Q: What does r²SCAN give for Ge3 Pd2 Y3 (Cmcm, #63)?
A: The resistivity × MFP, worst axis is 73.1 ×10⁻¹⁶ Ω m².

Q: What does r²SCAN give for Au1 O6 Pt3 (Cmmm, #65)?
A: The resistivity × MFP, worst axis is 82.2 ×10⁻¹⁶ Ω m² and the charge-current spin polarization Pj is -42 %.

Task: estimate the r²SCAN result for Ag6 Cu1 Zn5 (Immm, #71).
Answer: resistivity × MFP, worst axis 9.72 ×10⁻¹⁶ Ω m²

Task: estimate the r²SCAN result for Ba6Au3In (P21/m).
Answer: resistivity × MFP, worst axis 74.2 ×10⁻¹⁶ Ω m²

Task: estimate the r²SCAN result for Au3 Bi1 Sr2 Zn4 (P-4m2, #115).
Answer: resistivity × MFP, worst axis 99.9 ×10⁻¹⁶ Ω m²

Task: estimate the r²SCAN result for Ce1 Os1 Si3 (I4mm, #107).
Answer: resistivity × MFP, worst axis 33.6 ×10⁻¹⁶ Ω m²

Q: What does r²SCAN give for Hf1 Mn1 Nb1 (I4mm, #107)?
A: The resistivity × MFP, worst axis is 16.3 ×10⁻¹⁶ Ω m².

Task: estimate the r²SCAN result for Ga1 N2 Sc4 Si1 (P-6m2, #187).
Answer: resistivity × MFP, worst axis 96.3 ×10⁻¹⁶ Ω m²

Task: estimate the r²SCAN result for Bi1 Ir1 Sb1 (P21/c, #14).
Answer: resistivity × MFP, worst axis 136 ×10⁻¹⁶ Ω m²

Task: estimate the r²SCAN result for Ti2VGa (P42/mmc).
Answer: resistivity × MFP, worst axis 32.8 ×10⁻¹⁶ Ω m²

Q: What does r2SCAN+rVV10 give for Bi1 Sn1 Y2 (Cmcm, #63)?
A: The resistivity × MFP, worst axis is 65.7 ×10⁻¹⁶ Ω m².

Task: estimate the r²SCAN result for B1 Sc4 Se3 (Cmmm, #65).
Answer: resistivity × MFP, worst axis 28.4 ×10⁻¹⁶ Ω m²

Q: What does r²SCAN give for Ag4 Al7 (Cm, #8)?
A: The resistivity × MFP, worst axis is 12.1 ×10⁻¹⁶ Ω m².

Q: What does r²SCAN give for Zr2Ag (I4/mmm)?
A: The resistivity × MFP, worst axis is 17.8 ×10⁻¹⁶ Ω m².

Q: What does r²SCAN give for Co1 Cu1 Ga4 Sc2 (Amm2, #38)?
A: The resistivity × MFP, worst axis is 31.0 ×10⁻¹⁶ Ω m².

Q: What does r²SCAN give for ZrMnSb2 (C2/m)?
A: The resistivity × MFP, worst axis is 74.8 ×10⁻¹⁶ Ω m².

Task: estimate the r²SCAN result for Ag2 Pt3 (R-3m, #166).
Answer: resistivity × MFP, worst axis 14.9 ×10⁻¹⁶ Ω m²

Task: estimate the r²SCAN result for Au6 Ba2 Sn1 Zn1 (C2/m, #12).
Answer: resistivity × MFP, worst axis 48.4 ×10⁻¹⁶ Ω m²

Task: estimate the r²SCAN result for Cu1 La2 P4 Pt3 (P-4m2, #115).
Answer: resistivity × MFP, worst axis 54.7 ×10⁻¹⁶ Ω m²

Q: What does r²SCAN give for YCoPdSi2 (I-4m2)?
A: The resistivity × MFP, worst axis is 23.6 ×10⁻¹⁶ Ω m².

Q: What does r²SCAN give for Cu2Ag3 (C2/m)?
A: The resistivity × MFP, worst axis is 9.59 ×10⁻¹⁶ Ω m².

Q: What does r²SCAN give for Pt1 Y8 (P-62m, #189)?
A: The resistivity × MFP, worst axis is 68.8 ×10⁻¹⁶ Ω m² and the charge-current spin polarization Pj is 6 %.

Task: estimate the r2SCAN+rVV10 result for Bi5 In1 La8 (I-4, #82).
Answer: resistivity × MFP, worst axis 60.9 ×10⁻¹⁶ Ω m² and charge-current spin polarization Pj 60 %

Task: estimate the r²SCAN result for Au4 Cu2 Y3 (C2/m, #12).
Answer: resistivity × MFP, worst axis 21.0 ×10⁻¹⁶ Ω m²

Task: estimate the r²SCAN result for Al2 O8 Si2 Yb1 (P-3c1, #165).
Answer: resistivity × MFP, worst axis 420 ×10⁻¹⁶ Ω m²

Q: What does r²SCAN give for MgZn4Ga4 (I4/mmm)?
A: The resistivity × MFP, worst axis is 7.61 ×10⁻¹⁶ Ω m².

Q: What does r²SCAN give for Al1 Ge2 Ni7 (I4/mmm, #139)?
A: The resistivity × MFP, worst axis is 18.6 ×10⁻¹⁶ Ω m².

Q: What does r²SCAN give for ordered VW0.5Mo0.5 (P4/mmm, #123)?
A: The resistivity × MFP, worst axis is 6.33 ×10⁻¹⁶ Ω m².

Q: What does r²SCAN give for Pd2 Y1 Zn5 (Immm, #71)?
A: The resistivity × MFP, worst axis is 16.4 ×10⁻¹⁶ Ω m².

Task: estimate the r²SCAN result for Fe1 Ge1 Mn2 N1 (P4/mmm, #123).
Answer: resistivity × MFP, worst axis 16.7 ×10⁻¹⁶ Ω m² and charge-current spin polarization Pj 28 %

Task: estimate the r²SCAN result for La1 Rh2 Sn2 (P4/nmm, #129).
Answer: resistivity × MFP, worst axis 39.9 ×10⁻¹⁶ Ω m²

Q: What does r²SCAN give for Ti3InC2 MAX phase?
A: The resistivity × MFP, worst axis is 52.5 ×10⁻¹⁶ Ω m².